DFT results

[r2SCAN+U] MgFe2AsO4 (space group C2/c): 3d orbital population per Fe atom (occupied states) = 6.2, centre of gravity of the occupied Fe 3d states with respect to the Fermi energy = -4.80 eV, 4s orbital population per As atom (occupied states) = 1.7, centre of gravity of the occupied As 4s states with respect to the Fermi energy = -9.60 eV, 4p orbital population per As atom (occupied states) = 2.1, centre of gravity of the occupied As 4p states with respect to the Fermi energy = -5.04 eV
[DFT-r2SCAN] Y2V4Al3N3 (space group No. 15): 4d orbital population per Y atom (occupied states) = 2.0, centre of gravity of the occupied Y 4d states with respect to the Fermi energy = -2.80 eV, 3d orbital population per V atom (occupied states) = 3.7, centre of gravity of the occupied V 3d states with respect to the Fermi energy = -2.12 eV, 3p orbital population per Al atom (occupied states) = 2.4, centre of gravity of the occupied Al 3p states with respect to the Fermi energy = -2.97 eV
[r2SCAN+U] TlSrUBr6 (space group No. 163): 4p orbital population per Br atom (occupied states) = 5.5, mean energy of the filled bromine 4p states measured from the valence band edge = -3.28 eV
[DFT-r2SCAN] Ti2VAuN (space group No. 123): 2p orbital population per N atom (occupied states) = 4.2, centre of gravity of the occupied N 2p states with respect to the Fermi energy = -5.61 eV
[r2SCAN+U] AlNbVO6 (space group No. 102): 3p orbital population per Al atom (occupied states) = 0.6, mean energy of the filled aluminum 3p states measured from the valence band edge = -4.93 eV, 4d orbital population per Nb atom (occupied states) = 2.4, mean energy of the filled niobium 4d states measured from the valence band edge = -4.70 eV, 3d orbital population per V atom (occupied states) = 2.9, mean energy of the filled vanadium 3d states measured from the valence band edge = -3.12 eV
[DFT-r2SCAN] Ni3Sb5Te (space group No. 10): 5s orbital population per Te atom (occupied states) = 1.8, centre of gravity of the occupied Te 5s states with respect to the Fermi energy = -12.13 eV, 5p orbital population per Te atom (occupied states) = 4.2, centre of gravity of the occupied Te 5p states with respect to the Fermi energy = -3.97 eV
[DFT-r2SCAN] Ba2PrRuO6 (space group C2/m): 2p orbital population per O atom (occupied states) = 5.0, mean energy of the filled oxygen 2p states measured from the valence band edge = -2.38 eV
[r2SCAN+rVV10] GaGeTe3 (space group No. 36): 4s orbital population per Ga atom (occupied states) = 1.2, centre of gravity of the occupied Ga 4s states with respect to the Fermi energy = -7.04 eV, 4p orbital population per Ga atom (occupied states) = 1.9, 4s orbital population per Ge atom (occupied states) = 1.7, centre of gravity of the occupied Ge 4s states with respect to the Fermi energy = -7.70 eV, 4p orbital population per Ge atom (occupied states) = 2.3
[DFT-r2SCAN] ZrTaCo2 (space group Amm2): 4d orbital population per Zr atom (occupied states) = 3.2, centre of gravity of the occupied Zr 4d states with respect to the Fermi energy = -2.35 eV, 5d orbital population per Ta atom (occupied states) = 4.0, centre of gravity of the occupied Ta 5d states with respect to the Fermi energy = -2.42 eV, 3d orbital population per Co atom (occupied states) = 7.9, centre of gravity of the occupied Co 3d states with respect to the Fermi energy = -2.03 eV
[DFT-r2SCAN] wulfenite (lead molybdenum oxide): 2p orbital population per O atom (occupied states) = 4.8, mean energy of the filled oxygen 2p states measured from the valence band edge = -2.66 eV
[DFT-r2SCAN] La2B3Cl (space group P-6m2): 5d orbital population per La atom (occupied states) = 2.0, centre of gravity of the occupied La 5d states with respect to the Fermi energy = -3.15 eV, 4f orbital population per La atom (occupied states) = 0.2, centre of gravity of the occupied La 4f states with respect to the Fermi energy = -2.70 eV, 2p orbital population per B atom (occupied states) = 2.3, centre of gravity of the occupied B 2p states with respect to the Fermi energy = -4.19 eV
[DFT-r2SCAN] Zr2Pd4ZnAl (space group No. 164): 3p orbital population per Al atom (occupied states) = 2.3, centre of gravity of the occupied Al 3p states with respect to the Fermi energy = -3.06 eV